| Formula | Space group | Method | Remark | Result |
|---|---|---|---|---|
| CaAgIn2 | Cmcm | r²SCAN | - | ρ 6.511 g/cc; nearest-neighbor distance averaged over all atoms 2.924 Å; lattice parameter a 4.688 Å; lattice parameter b 10.88 Å; length of lattice vector c 7.555 Å; average distance from Ag to its 9 nearest neighbors 3.001 Å |
| Y2ScGaN4 | Pmmm | HSE06 | - | ρ 5.697 g/cc; nearest-neighbor distance averaged over all atoms 2.321 Å; lattice parameter a 3.313 Å; lattice parameter b 4.660 Å; length of lattice vector c 6.579 Å; average distance from the Ga site to its 6 nearest neighbors 2.326 Å |
| CrCo5 | P-62m | PBEsol | doubtful | ρ 9.374 g/cc; nearest-neighbor distance averaged over all atoms 2.414 Å; lattice parameter a 4.258 Å; length of lattice vector c 3.911 Å; average distance from the Co site to its 12 nearest neighbors 2.436 Å |
| TiZn5 | Cmmm | r²SCAN | - | ρ 7.185 g/cc; nearest-neighbor distance averaged over all atoms 2.638 Å; lattice parameter a 3.905 Å; lattice parameter b 11.13 Å; length of lattice vector c 3.985 Å; average distance from the Ti site to its 12 nearest neighbors 2.748 Å |
| AsPO4 | Cmcm | HSE06 | - | ρ 3.397 g/cc; nearest-neighbor distance averaged over all atoms 1.591 Å; lattice parameter a 6.606 Å; lattice parameter b 6.487 Å; length of lattice vector c 7.752 Å |
| BeCuAgSiS4 | I-4 | r²SCAN | - | ρ 3.907 g/cc; nearest-neighbor distance averaged over all atoms 2.217 Å; lattice parameter a 5.041 Å; length of lattice vector c 11.26 Å; average distance from Cu to its 4 nearest neighbors 2.316 Å; average distance from Ag to its 4 nearest neighbors 2.482 Å |
| Re4CoNiSn6 | Immm | r²SCAN | - | ρ 11.30 g/cc; nearest-neighbor distance averaged over all atoms 2.642 Å; lattice parameter a 5.300 Å; lattice parameter b 8.994 Å; length of lattice vector c 9.706 Å; average distance from Co to its 10 nearest neighbors 2.720 Å |
| Sn2Si3 | R3m | r²SCAN | - | ρ 4.148 g/cc; nearest-neighbor distance averaged over all atoms 2.514 Å; lattice parameter a 4.173 Å; length of lattice vector c 51.22 Å; average distance from the Sn site to its 4 nearest neighbors 2.582 Å |
| WSnSe3Te | P3m1 | rVV10 | - | ρ 7.368 g/cc; nearest-neighbor distance averaged over all atoms 2.827 Å; lattice parameter a 3.479 Å; length of lattice vector c 28.68 Å; average distance from the Sn site to its 6 nearest neighbors 3.057 Å |
| In2GaAl3Sb6 | P3m1 | r²SCAN | - | ρ 4.927 g/cc; nearest-neighbor distance averaged over all atoms 2.698 Å; lattice parameter a 4.434 Å; length of lattice vector c 21.99 Å; average distance from the Sb site to its 4 nearest neighbors 2.728 Å |
| BaMgGa3 | I-4m2 | r²SCAN | - | ρ 5.204 g/cc; nearest-neighbor distance averaged over all atoms 2.845 Å; lattice parameter a 4.539 Å; length of lattice vector c 11.48 Å; average Ga-site bond length (first coordination sphere) 2.735 Å |
| ScGaB2N4 | Cmmm | r²SCAN | - | ρ 4.727 g/cc; nearest-neighbor distance averaged over all atoms 1.983 Å; lattice parameter a 5.790 Å; lattice parameter b 8.002 Å; length of lattice vector c 2.916 Å; average distance from the B site to its 6 nearest neighbors 2.038 Å |